Simulation summary

compound  symmetry  case  theory  remark  energy of formation [eV]
La2Pt4GeSi3  P-4m2  neutral N interstitial, 30-atom cell, from the pure elements  r2SCAN+SOC  doubtful: it includes the strain energy of another functional's geometry  0.4
NbMnCoGa  #216  neutral Mn vacancy, 32-atom cell, from the pure elements  PBEsol  -  0.1
FePt2Ga  #139  neutral Pt vacancy, 32-atom cell, from the pure elements  r2SCAN  -  1.5
Y4RuIr2  #166  neutral interstitial Ir, 28-atom cell, from the pure elements  r2SCAN+SOC  doubtful: it includes the strain energy of another functional's geometry  -1.0
MgYSn2  P4/mmm  neutral Mg-on-Sn antisite, 32-atom cell, from the pure elements  r2SCAN  -  0.2
Cd3Zn3S2Se4  #156  neutral Se-on-S antisite (next to 4 Cd), 48-atom cell, from the pure elements  HSE06  -  0.1
SrMoNiP2  #119  neutral interstitial C, 25-atom cell, from the pure elements  TM  doubtful: it includes the strain energy of another functional's geometry  1.1
Ba2Ti2O5  P4/mmm  neutral Ba vacancy (8-fold site), 36-atom cell, from the pure elements  PBEsol  -  3.5
Lu4B3C4  #10  neutral C vacancy (site 1 of 2), 44-atom cell, from the pure elements  HSE06  doubtful: it includes the strain energy of another functional's geometry  1.0
Ti6IrGe2  P-62m  neutral Ti vacancy (14-fold site), 27-atom cell, from the pure elements  r2SCAN  -  2.5
SrCaY4S8  #160  neutral Y vacancy (4-fold site), 28-atom cell, from the pure elements  HSE06  doubtful: the cells may differ in a second way, such as a distortion that only some of them made, so their differences needn't come from the stated change  8.1
Ru2Cu7Al3  #156  neutral Cu vacancy (next to 3 Al and 8 Cu), 36-atom cell, from the pure elements  r2SCAN  -  0.5
In3Ga2P5  #5  neutral In vacancy (site 2 of 2), 30-atom cell, from the pure elements  LDA  doubtful: it includes the strain energy of another functional's geometry  4.6
Pb8S4SeTe3  #2  neutral Pb vacancy (site 3 of 4), 32-atom cell, from the pure elements  r2SCAN  -  2.4
Zr3PdCu2Al3  #157  neutral Zr-on-Al antisite, 27-atom cell, from the pure elements  OFR2  doubtful: it includes the strain energy of another functional's geometry  2.0
Hf3TiSe8  #166  neutral interstitial Se, 24-atom cell, from the pure elements  HSE06+D3(BJ)  doubtful: it includes the strain energy of another functional's geometry  1.1
Ba3Pd2Ag7  C2/m  neutral Pd-on-Ag antisite (6-fold site), 36-atom cell, from the pure elements  HSE06  doubtful: it includes the strain energy of another functional's geometry  -1.1
SnSTe  #160  neutral S vacancy (site 2 of 2), 24-atom cell, from the pure elements  PET-OMat-S (machine-learned potential)  -  0.8
RhPd2In4  #139  neutral Rh-on-Pd antisite, 28-atom cell, from the pure elements  HSE06  doubtful: it includes the strain energy of another functional's geometry  0.0
Mg2AuAg  #123  neutral Ag vacancy, 32-atom cell, from the pure elements  r2SCAN  -  0.5
Sr3P2  #164  neutral Sr vacancy (12-fold site), 30-atom cell, P-rich  PBEsol  -  0.9
In4Ga2AlP7  #8  neutral Ga vacancy (site 1 of 2), 42-atom cell, from the pure elements  r2SCAN  -  5.0
Pb4S3Te  Amm2  neutral Pb vacancy (site 1 of 3), 32-atom cell, from the pure elements  MS2  doubtful: it includes the strain energy of another functional's geometry  2.3
C49 TiSi2  Cmcm  neutral Si vacancy (8-fold site), 30-atom cell, Ti-rich  OFR2  doubtful: it includes the strain energy of another functional's geometry  0.4
InAlB2P4  #25  neutral Al-on-P antisite (site 2 of 3), 32-atom cell, from the pure elements  LDA  doubtful: it includes the strain energy of another functional's geometry  1.1
NbMnPt14  #123  neutral Pt vacancy (site 5 of 5), 32-atom cell, from the pure elements  PET-OMat-S (machine-learned potential)  -  1.3
La2Au2Al  #127  neutral Al vacancy, 30-atom cell, from the pure elements  PBEsol  -  1.4
Ba2Au2Al6Si3  #107  neutral Al vacancy (4-fold site), 26-atom cell, from the pure elements  PBEsol  -  0.7
La2Pd3RuGe4  #115  neutral Ru-on-Pd antisite (5-fold site), 30-atom cell, from the pure elements  optB88-vdW  doubtful: it includes the strain energy of another functional's geometry  0.8
Sr2ZnGa4Ge3  #115  neutral Ge-on-Ga antisite (site 3 of 3), 30-atom cell, from the pure elements  HSE06  doubtful: it includes the strain energy of another functional's geometry  0.4
AgCuO2  P63/mmc  neutral O vacancy, 32-atom cell, from the pure elements  r2SCAN  -  1.8
CaTlTeI  #160  neutral Ca vacancy, 28-atom cell, from the pure elements  LDA  doubtful: it includes the strain energy of another functional's geometry  5.3